First-principles data

At the PBEsol on HSE06 geometries level, a Rh_i center in monoclinic HfO2 (charge 0, spin 1/2, about C1 symmetry, nucleus: O with 3 Hf at 2.09 to 2.15 Å and 1 Rh at 2.17 Å, 2.17 Å from the atom with the most spin) (remark: this charge is never the stable one) shows an a_iso(¹⁷O) of -27.8 MHz, an axial component of the ¹⁷O hyperfine tensor, (A∥ − A_iso)/2 of -9.66 MHz, an e²qQ/h for ¹⁷O of -2.86 MHz and a Voronoi atomic spin population ρ of 0.062 electrons. At the DD-PBE0 on HSE06 geometries level, S on O's site in monoclinic ZrO2 (P21/c) (charge +1, spin 1/2, on the O site with 3 Zr at a mean 2.09 Å, about C1 symmetry, nucleus: O with 4 Zr at 2.18 to 2.28 Å, 2.86 Å from the atom with the most spin) (remark: this charge is never the stable one) shows an a_iso(¹⁷O) of -16.4 MHz, an axial component of the ¹⁷O hyperfine tensor, (A∥ − A_iso)/2 of -7.27 MHz, an e²qQ/h for ¹⁷O of -0.66 MHz and a Voronoi atomic spin population ρ of 0.048 electrons. At the r²SCAN on HSE06 geometries level, a C_O-Cu_i pair in α-Al2O3 (R-3c) (charge 0, spin 1/2, about C1 symmetry, nucleus: O with 4 Al at 1.85 to 2.10 Å and 1 Cu at 2.10 Å, 2.1 Å from the atom with the most spin) (remark: in a test radical the isotropic part was over 25% off the all-electron value) shows an a_iso(¹⁷O) of -23.0 MHz and an axial component of the ¹⁷O hyperfine tensor, (A∥ − A_iso)/2 of -5.98 MHz.